| formula | system | functional | remark | initial-state In 1s binding-energy shift (relative to its element's mean in the defect-free film) [eV] | initial-state In 1s binding-energy shift (relative to the same atom without the defect) [eV] |
|---|---|---|---|---|---|
| low-density amorphous structure of InGaZnO₄ at 5.24 grams per cubic centimetre | In atom (bonded to 6 O; to 5 O without the defect; 2.72 Å from the defect) at interstitial H (charge +1; as a hydroxyl; nearest metals Zn at 2.4 Å, Zn at 2.4 Å, In at 2.7 Å, In at 2.7 Å and In at 2.7 Å) | r2SCAN meta-GGA | not checked against measurements; a learned potential made the glass; without the cell's charged background, about 0.2 eV higher per unit of positive charge; with the core hole its sign may differ | -0.28 | 0.16 |